DFT results

When Cl3Na (space group Pm-3n) is calculated with r²SCAN, the absorption cross section per unit volume of a small sphere in water from 400 to 700 nm is 84 μm²/μm³ and the absorption cross section per unit volume of a small sphere in water from 700 to 1350 nm is 7.9 μm²/μm³.
We ran r²SCAN on La12Ni6Te (space group Im-3) and found that its E_form is -0.36 eV atom⁻¹.